Within r2SCAN ΔSCF, the O–H complex (O(P)–H(i)) in GaP (charge 0, atom: P with 4 Ga at 2.33 to 2.35 Å, 3.1 Å from the defect) (remark: such values missed their lab check, which had only other elements; one k-point can split like atoms by about 0.3 eV) is found to have a ΔBE(P 2p) vs. defect-free bulk of -0.13 eV, a P 2p initial-state CLS vs. defect-free bulk of -0.16 eV and a final-state contribution to the P 2p core-level shift relative to the perfect crystal of 0.03 eV.
Be on the In site (BeIn) in InP (charge -1, atom: P with 1 Be at 2.24 Å and 3 In at 2.56 Å, 2.2 Å from the defect) was studied in PBEsol ΔSCF on r2SCAN geometries (remark: such values missed their lab check, which had only other elements; one k-point can split like atoms by about 0.3 eV), where its ΔBE(P 2p) vs. defect-free bulk equals -0.33 eV.
Within HSE06 ΔSCF on r2SCAN geometries, the In–P complex (InCd–PTe) in CdTe (charge 0, atom: P with 1 In at 2.51 Å and 3 Cd at 2.55 Å, part of the defect) (remark: such values missed their lab check, which had only other elements) is found to have a P 2p core-level binding energy shift relative to substitutional P on the Te site in charge state -1 of 0.68 eV.
P on C's site next to vanadium (V, which isn't a vacancy) on Si's site in 4H-SiC (P63mc) (4H polytype, charge +2, on the C site with 4 Si at 1.89 Å and the Si site with 4 C at 1.88 to 1.89 Å, atom: P with 3 Si at 2.18 Å and 1 V at 2.34 Å, part of the defect) was studied in HSE06 ΔSCF on r2SCAN geometries (remark: such values missed their lab check, which had only other elements), where its P 2p core-level binding energy shift relative to substitutional P on the Si site in charge state +1 equals -2.86 eV.